Simulation summary

AgBiBr4 (R-3m) | PBE+D3(BJ) | theoretical band gap: 0.00 eV
CdZn5S3Se3 (Cm), -1.5% biaxial strain parallel to (001) | HSE06@PBE | theoretical band gap: 2.51 eV
Ge3Si3N8 (Pm), +4.5% shear strain between [100] and [010] | PBE0@PBE | theoretical band gap: 5.51 eV
TaW3S8 (Pmm2), -2% biaxial strain parallel to (010) | rev-vdW-DF2 | theoretical band gap: 0.00 eV